DFT results

[GLLB-SC] Sc2CuAgO4 (C2/m, #12), pressurized to 4.5 GPa: calculated minimum direct band gap = 4.095 eV
[HSE06] Mg2Cd5STe6 (Cm, #8), +2% strain along [010], no Poisson relaxation: calculated minimum direct band gap = 1.769 eV